## PdAsSe [P213]
DFT-r2SCAN results
reflectance trough wavelength: 580 nm
dip reflectance: 43 %

## Mg4Pt2InAl [P-6m2]
DFT-r2SCAN results
reflectance trough wavelength: 690 nm
dip reflectance: 52 %

## HfNiCuAl [P-6m2, hexagonal]
DFT-r2SCAN results
reflectance trough wavelength: 740 nm
dip reflectance: 40 %

## SrPdIn2 [Cmcm, orthorhombic]
DFT-r2SCAN results
reflectance trough wavelength: 610 nm
dip reflectance: 50 %

## Sc5Ni2 [Ibam, orthorhombic]
DFT-r2SCAN results
reflectance trough wavelength: 520 nm
dip reflectance: 47 %

## MoFeSb [F-43m, cubic]
DFT-r2SCAN results
reflectance trough wavelength: 520 nm
dip reflectance: 50 %

## Sr2Zn3In [Fmmm, orthorhombic]
DFT-r2SCAN results
reflectance trough wavelength: 430 nm
dip reflectance: 23 %

## SrGaGe [P3m1]
DFT-r2SCAN results
reflectance trough wavelength: 440 nm
dip reflectance: 38 %

## ZrPd2Zn3 [P4mm, tetragonal]
DFT-r2SCAN results
reflectance trough wavelength: 400 nm
dip reflectance: 39 %

## Ca2NiIrZn [Imm2, orthorhombic]
DFT-r2SCAN results
reflectance trough wavelength: 430 nm
dip reflectance: 45 %

## KIrIn3 [Pm-3m]
DFT-r2SCAN results
reflectance trough wavelength: 390 nm
dip reflectance: 40 %

## Li3Pd2Ga3 [R3m, rhombohedral]
DFT-r2SCAN results
reflectance trough wavelength: 410 nm
dip reflectance: 40 %

## MgZrPd2Ag2In2 [P-4m2]
DFT-r2SCAN results
reflectance trough wavelength: 490 nm
dip reflectance: 43 %

## RhPtAs [F-43m]
DFT-r2SCAN results
reflectance trough wavelength: 480 nm
dip reflectance: 40 %

## Mn2AuS4 [Fd-3m, cubic]
DFT-r2SCAN results
reflectance trough wavelength: 650 nm
dip reflectance: 32 %

## SnAsSe4 [C2/m, monoclinic]
r2SCAN+rVV10 results
reflectance trough wavelength: 650 nm
dip reflectance: 30 %

## Y2Pd2Pb [P4/mbm, tetragonal]
DFT-r2SCAN results
reflectance trough wavelength: 560 nm
dip reflectance: 49 %

## Sr2IrZn3Ge4 [P-4m2]
DFT-r2SCAN results
reflectance trough wavelength: 550 nm
dip reflectance: 45 %

## Mg3Ag4Ge [I4/mmm, tetragonal]
DFT-r2SCAN results
reflectance trough wavelength: 580 nm
dip reflectance: 65 %

## LaPd2ZnAl [P4/nmm, tetragonal]
DFT-r2SCAN results
reflectance trough wavelength: 420 nm
dip reflectance: 37 %

## Ca3ZnGa3 [C2/m]
DFT-r2SCAN results
reflectance trough wavelength: 440 nm
dip reflectance: 46 %

## PtGaO4 [I41md, tetragonal]
DFT-r2SCAN results
reflectance trough wavelength: 620 nm
dip reflectance: 12 %

## Ca2Cu4Si3P [P4mm, tetragonal]
DFT-r2SCAN results
reflectance trough wavelength: 520 nm
dip reflectance: 38 %

## Mn3Ni5 [Cmmm, orthorhombic]
DFT-r2SCAN results
reflectance trough wavelength: 480 nm
dip reflectance: 63 %